First-principles data

Task: estimate the HSE06 result for a MgAgAs-type ScAuSn(110) slab (t_film = 11.5 Å).
Answer: E_vac − EF 4.1 eV

Q: What does HSE06 give for ordered Sn₀.₅Si₀.₅SSe [Pm]?
A: The theoretical bandgap is 0.8 eV.

Q: What does PBEsol give for Sn substituting for Bi in LiBiF6 [R-3] (1 in 4)?
A: The theoretical widest DOS gap near the Fermi level EF is 3.016 eV and the theoretical energy gap between occupied and unoccupied states is 0.000 eV.

Q: What does PBEsol give for an ordered Ta₀.₅Nb₀.₅P(010) slab [Pc] (t_film = 9.4 Å)?
A: The E_vac − EF is 4.0 eV.

Q: What does HSEsol give for the (11-20) surface of In5P2AsSb2 [R3m] (6.5 Å film)?
A: The electron affinity χ is 4.4 eV.

Q: What does PBEsol give for Ge2Sn3 [C2/m]?
A: The electronic density of states near the Fermi level (within about 0.4 eV) is 0.192 states/eV per atom.

Q: What does HSE06 give for a two-dimensional crystal of gallium germanium telluride [R-3m] (number of layers: 2)?
A: The theoretical minimum direct band gap is 1.210 eV.

Q: What does rVV10 give for a B1 zirconium mononitride(001) slab (t_film = 11.4 Å) (remark: doubtful: it includes the strain energy of another functional's geometry)?
A: The surface energy per unit area is 1.6 J/m2.

Q: What does PBE give for a (010) film of TiSi (about 13 Å thick, with Hf for the outermost Ti)?
A: The mean nearest-neighbour (NN) spacing is 2.639 Å, the vertical height h between the lowest and highest atoms is 11.09 Å and the dNN between a substituted site and the rest of the film is 2.648 Å.

Q: What does PBE give for Zn substituting for Au in AuAg [R-3m] (25% Zn)?
A: The electronic density of states near the Fermi level (within about 0.4 eV) is 0.295 states/eV per atom.

Task: estimate the PW91 result for NbWC₂ [P4/mmm].
Answer: electronic density of states near the Fermi level (within about 0.4 eV) 0.423 states/eV per atom

Task: estimate the PBEsol result for substitutional niobium on the titanium site (Nb_Ti) in rutile titania (1/8 substitution).
Answer: substitutional energy 1.1 eV

Q: What does PBE give for the (11-20) surface of MgZn4SSe4 [R3m] (6.1 Å film)?
A: The ionization potential is 5.8 eV.

Task: estimate the MACE-MPA-0 (machine-learned potential) result for YLuS₃ [R32].
Answer: mean atomic volume 25 Å^3/atom

Task: estimate the PBE+D3 result for a (010)-cut slab of GaAl₂P₃ (around 12 Å thick, {110} surface in the parent cubic setting).
Answer: electron affinity χ 4.3 eV

Task: estimate the PBEsol result for an ordered Hf₀.₅Zr₀.₅(11-20) slab [P-6m2] (t_film = 4.8 Å).
Answer: E_vac − EF 3.4 eV

Task: estimate the PBE result for Al substituting for Pb in PbGe [F-43m] (12.5% Al).
Answer: electronic density of states near the Fermi level (within about 0.4 eV) 0.239 states/eV per atom

Q: What does r2SCAN give for an YSc₃InN₅(010) slab [Imm2] (t_film = 6.9 Å)?
A: The theoretical bandgap is 1.1 eV.

Q: What does PBE give for a (0001)-cut slab of HfSn₂ (thickness t ≈ 13 Å)?
A: The length of lattice vector a is 5.536 Å, the b-axis length is 9.589 Å, the mean nearest-neighbour (NN) spacing is 2.976 Å and the vertical height h between the lowest and highest atoms is 10.56 Å.

Task: estimate the PET-OMAD-S (machine-learned potential) result for the (100) surface of NbGa3 [I4/mmm] (5.7 Å film).
Answer: surface energy per unit area 1.6 J/m2

Task: estimate the AM05 result for a delta′-dititanium nitride(100) slab (t_film = 4.1 Å).
Answer: E_vac − EF 2.8 eV

Q: What does PBEsol give for InBAs₂ [P3m1]?
A: The electronic density of states near the Fermi level (within about 0.2 eV) is 0.178 states/eV per atom and the average vF is 4.252 10⁵ m/s.

Task: estimate the PBE result for substitutional zinc on the gallium site (Zn_Ga) (site 1 of 2) in In₂GaN₃ [P3m1] (1/6 substitution) (remark: doubtful: it includes the strain energy of another functional's geometry).
Answer: substitutional energy 2.0 eV

Q: What does PBEsol give for a neutral S interstitial in GaS [R-3m] (under +2.4% of biaxial strain in the (0001) plane, 52-atom cell, S-rich) (remark: doubtful: it includes the strain energy of another functional's geometry)?
A: The formation enthalpy is 1.4 eV.

Task: estimate the MEAM (force field) result for the (11-20) surface of CoPd [R-3m] (7.9 Å film).
Answer: surface energy per unit area 2.0 J/m2

Task: estimate the TPSS result for a neutral tantalum monovacancy (V_Ta) in sulvanite-type copper tantalum selenide (32 atoms per supercell, pure elements as reference) (remark: doubtful: it includes the strain energy of another functional's geometry).
Answer: formation enthalpy 5.0 eV

Task: estimate the PBEsol result for PtPdSi₂ [P2₁/m] (with -3% equibiaxial strain parallel to (010) in the ordered crystal's frame).
Answer: electronic density of states near the Fermi level (within about 0.4 eV) 0.232 states/eV per atom

Q: What does PBE give for substitutional indium on the tin site (In_Sn) in inverse spinel magnesium orthostannate [Imma] (1/4 substitution)?
A: The total spin magnetic moment of the cell is 1 Bohr magnetons and the maximum local spin moment is 0.210 Bohr magnetons.

Q: What does PBEsol give for substitutional silicon on the carbon site (Si_C) (next to 2 Mo and 4 W) in WMoC [I-4m2] (1/10 substitution)?
A: The length of lattice vector a is 4.328 Å, the lattice constant c is 8.040 Å, the average nearest-neighbor distance at the 6-coordinate dopant site is 2.333 Å and the ΔV_atom/V_atom is 3.205 %.

Task: estimate the EAM (force field) result for WCoAl [P3₁12].
Answer: mean atomic volume 15 Å^3/atom

Task: estimate the r2SCAN+D3(BJ) result for Sb₆Se₂Te₇ [C2/m].
Answer: electron band mass 0.13 m_0

Task: estimate the PBE result for an antifluorite potassium chloroplatinate(111) slab (t_film = 11.5 Å).
Answer: ionization potential 6.7 eV